DFT results

compound; space group; theory; result
CrPd₆Al; Cmmm; DFT (r2SCAN); ρλ along the worst axis 23.4 ×10⁻¹⁶ Ω m²
IrPt₆Zn; C2/m; DFT (r2SCAN); "ρλ along the worst axis 11.3 ×10⁻¹⁶ Ω m²; transport spin polarization Pt 5 %"
Ca₃Au; P2₁/m; DFT (r2SCAN); ρλ along the worst axis 24.8 ×10⁻¹⁶ Ω m²
Pd5RhSe12; C2/m; r2SCAN+rVV10; ρλ along the worst axis 91.1 ×10⁻¹⁶ Ω m²
Ca₃In₄Sn; Cmcm; DFT (r2SCAN); ρλ along the worst axis 55.8 ×10⁻¹⁶ Ω m²
Au₆Zn₅Ga; Cmmm; DFT (r2SCAN); ρλ along the worst axis 10.3 ×10⁻¹⁶ Ω m²
Sc₃RuZn₈; R3m; DFT (r2SCAN); ρλ along the worst axis 35.5 ×10⁻¹⁶ Ω m²
Ba3Sr2Ga2; C2/m; DFT (r2SCAN); ρλ along the worst axis 65.5 ×10⁻¹⁶ Ω m²